DFT results

a-SiO2 (4.1 OH/nm²), reaction O-H* + AlMe3 → O-AlMe2* + CH4 (first ligand exchange), calculated in a cell of 1.45 square nanometers / RPBE//r2SCAN+rVV10 (remark: not checked against measurements; one patch of a glass that a learned potential made) / reactant E_ad (negative for exothermic adsorption) -0.24 eV / ΔE_rxn (separated reactants → separated products) -2.00 eV / energy of reaction ΔE_r at the most favourable site studied (reactants and products both separated) -2.10 eV / E(adsorbed products before desorption) − E(separated reactants) -1.83 eV / ΔE for desorption of the volatile product -0.17 eV
clean Si(001)-2×1, strained by +3.0% in its plane, reaction SiH2Cl2(g) → SiHCl2* + H* (dissociative adsorption) at the two atoms of one dimer (bare Si and bare Si), 2.51 nm² cell / RPBE//r2SCAN+rVV10 (remark: not checked against measurements) / pre-reaction adsorption energy, negative when bound 0.21 eV / ΔE_rxn from the separated reactants to the product -1.72 eV